{"compound": "CdZn3S4 (102) surface", "space_group": "I-42m", "method": "r2SCAN+rVV10", "ionization energy [eV]": 6.3}
{"compound": "CaMg2As2", "space_group": "P-3m1", "system": "(10-11) surface", "method": "r2SCAN+rVV10", "ionization energy [eV]": 4.0}
{"compound": "chalcopyrite BeSiP2 (110) surface", "method": "r2SCAN+rVV10", "ionization energy [eV]": 5.8}
{"compound": "MgHg2CdTe4 (001) surface", "space_group": "I-42m", "method": "r2SCAN", "ionization energy [eV]": 5.6}
{"compound": "Mg2HgCdS4 (102) surface", "space_group": "I-42m", "method": "r2SCAN", "ionization energy [eV]": 6.4}
{"compound": "CeTe2I2 (001) surface", "space_group": "C2/m", "method": "r2SCAN+rVV10", "ionization energy [eV]": 5.6}
{"compound": "CdAsP (100) surface", "space_group": "Pna21", "method": "r2SCAN", "ionization energy [eV]": 4.8}
{"compound": "Cd3BeS4 (010) surface", "space_group": "Pmn21", "method": "r2SCAN", "ionization energy [eV]": 6.3}
{"compound": "Ag2CdSnSe2S2 (100) surface", "space_group": "C2", "method": "r2SCAN", "ionization energy [eV]": 5.4}
{"compound": "In2AlN3 (010) surface", "space_group": "Cm", "method": "r2SCAN", "ionization energy [eV]": 5.4}
{"compound": "β′-molybdenum(VI) oxide (001) surface", "method": "r2SCAN", "ionization energy [eV]": 8.0, "experimental value": "MoO3 (Pnma): ionisation energy = 9.5 eV"}
{"compound": "PrInO3", "space_group": "Pnma", "system": "(121) surface", "method": "r2SCAN", "remark": "4f levels left out", "ionization energy [eV]": 6.0}
{"compound": "AuCrS2 (01-12) surface", "space_group": "R-3m", "method": "r2SCAN", "ionization energy [eV]": 5.7}
{"compound": "pyrophanite (manganese titanate)", "space_group": "R-3", "system": "(0001) slab", "method": "r2SCAN", "ionization energy [eV]": 4.2}
{"compound": "Zn2WO4 (100) surface", "space_group": "Imm2", "method": "r2SCAN", "ionization energy [eV]": 5.2}
{"compound": "triclinic CaSi2O5 (211) surface", "method": "r2SCAN", "ionization energy [eV]": 6.8}
{"compound": "Cd5SeS4 (210) surface", "space_group": "I-4", "method": "r2SCAN+rVV10", "ionization energy [eV]": 6.2}
{"compound": "AgCdGaTe3 (010) surface", "space_group": "Cm", "method": "r2SCAN", "ionization energy [eV]": 5.3}
{"compound": "elpasolite-type K2NaGaF6 (110) surface", "space_group": "Fm-3m", "method": "r2SCAN", "ionization energy [eV]": 8.1}
{"compound": "Sr2PbO4-type cadmium stannate (010) surface", "method": "r2SCAN", "ionization energy [eV]": 6.0}
{"compound": "MgSiSbP (013) surface", "space_group": "I212121", "method": "r2SCAN", "ionization energy [eV]": 4.7}
{"compound": "CsAs3O8 (0001) surface", "space_group": "P-3", "method": "r2SCAN", "ionization energy [eV]": 5.7}
{"compound": "SrZr(BO3)2 (01-12) surface", "space_group": "R-3", "method": "r2SCAN", "ionization energy [eV]": 7.5}
{"compound": "cubic indium germanate (110) surface", "method": "r2SCAN", "ionization energy [eV]": 6.8}